Computed values

ordered MgSiP0.5As1.5 (C2), S-for-P substitution (S_{P}), 1 of 4 replaced / r²SCAN / calculated widest band gap in the vicinity of the Fermi level 1.434 eV / calculated gap between the highest occupied and lowest unoccupied levels 0.000 eV